When LaIr₂Ge in I4₁/amd is calculated with r2SCAN, the bulk modulus K is 159 GPa.
When Y5SeS5 in C2/m is calculated with r2SCAN, the bulk modulus K is 78 GPa.
We ran r2SCAN on double perovskite LiBa₂OsO₆ and found that its bulk modulus K is 95 GPa.
We ran r2SCAN on Hf2AlB2 in Cmmm and found that its bulk modulus K is 175 GPa.
We ran r2SCAN on MnCoB₂ in Amm2 and found that its bulk modulus K is 234 GPa.
We ran r²SCAN+rVV10 on Ru(SO₄)₂ in C2/m and found that its bulk modulus K is 25 GPa.
We ran r2SCAN on InTi₄N₂S in P-6m2 and found that its bulk modulus K is 163 GPa.
When Mg₂HfPd₃ in P4/mmm is calculated with r2SCAN, the bulk modulus K is 109 GPa.
We ran r2SCAN on CaLaPd₂Ga₂ in P-3m1 and found that its bulk modulus K is 65 GPa.
When La2CoInGa in P4/mmm is calculated with r2SCAN, the bulk modulus K is 60 GPa.
When MgCd₂Te₃ in Cc is calculated with r²SCAN+rVV10, the bulk modulus K is 41 GPa.
When Y2Ni3AgSi4 in P-4m2 is calculated with r2SCAN, the bulk modulus K is 139 GPa.
We ran r2SCAN on Ni₃PtGe₂ in P4mm and found that its bulk modulus K is 192 GPa.
We ran r2SCAN on Fe₇Ga₃ in C2/m and found that its bulk modulus K is 152 GPa.
When Sr₂Ag₃InGa₄ in P-4m2 is calculated with r2SCAN, the bulk modulus K is 60 GPa.
When Sc₃Zn₄In₂ in C2/m is calculated with r2SCAN, the bulk modulus K is 79 GPa.